DFT results

crystal	symmetry	theory	shortest distance from Mg to another atom [Å]
MgSiO3	C2/m	PBEsol	1.902